Hf3C2N (space group Immm) by DFT-r2SCAN → resistivity at 300 K (a) 11 μΩ cm, resistivity at 300 K (b) 10 μΩ cm, resistivity at 300 K (c) 12 μΩ cm
Sc₃As₂Te (space group I4/mmm, tetragonal) by DFT-r2SCAN → resistivity at 300 K (a) 21 μΩ cm, resistivity at 300 K (c) 23 μΩ cm
YMgIn (space group P6̄2m, hexagonal) by DFT-r2SCAN → resistivity at 300 K (a) 60 μΩ cm, resistivity at 300 K (c) 20 μΩ cm
SrAg₂InGa (space group Imm2, orthorhombic) by DFT-r2SCAN → resistivity at 300 K (a) 23 μΩ cm, resistivity at 300 K (b) 18 μΩ cm, resistivity at 300 K (c) 18 μΩ cm
Ni3Sn-type Sc₃In by DFT-PBEsol → resistivity at 300 K (a) 45 μΩ cm, resistivity at 300 K (c) 56 μΩ cm
V4AlC3 MAX phase (space group P63/mmc) by DFT-r2SCAN → resistivity at 300 K (a) 28 μΩ cm, resistivity at 300 K (c) 100 μΩ cm
BaLa₂Te₃ (space group P3̄m1, trigonal) by DFT-r2SCAN → resistivity at 300 K (a) 48 μΩ cm, resistivity at 300 K (c) 93 μΩ cm
MgPdAu2 (space group P4/mmm) by DFT-r2SCAN → resistivity at 300 K (a) 3.9 μΩ cm, resistivity at 300 K (c) 9.4 μΩ cm
Pd₆Sn₂As (space group P6̄2m, hexagonal) by PBEsol+SOC → resistivity at 300 K (a) 18 μΩ cm, resistivity at 300 K (c) 17 μΩ cm
Mg₂Rh (space group I4/mmm, tetragonal) by DFT-r2SCAN → resistivity at 300 K (a) 7.0 μΩ cm, resistivity at 300 K (c) 5.0 μΩ cm
Pt₅ZnP (space group P4/mmm, tetragonal) by PBEsol+SOC → resistivity at 300 K (a) 25 μΩ cm, resistivity at 300 K (c) 31 μΩ cm
Hf₂S (dihafnium sulfide) (space group P6₃/mmc, hexagonal) by DFT-r2SCAN → resistivity at 300 K (a) 45 μΩ cm, resistivity at 300 K (c) 42 μΩ cm
BaAl₂Ge₂ (space group I4/mmm, tetragonal) by DFT-r2SCAN → resistivity at 300 K (a) 80 μΩ cm, resistivity at 300 K (c) 98 μΩ cm
C49 hafnium digermanide by PBEsol+SOC → resistivity at 300 K (a) 23 μΩ cm, resistivity at 300 K (b) 64 μΩ cm, resistivity at 300 K (c) 25 μΩ cm [experimental value: resistivity 58.7 μΩ cm]
Sc₂SiTe (space group R3̄m, rhombohedral) by DFT-r2SCAN → resistivity at 300 K (a) 21 μΩ cm, resistivity at 300 K (c) 24 μΩ cm
FeCu2Al7 (space group P4/mnc) by DFT-PBEsol → resistivity at 300 K (a) 32 μΩ cm, resistivity at 300 K (c) 45 μΩ cm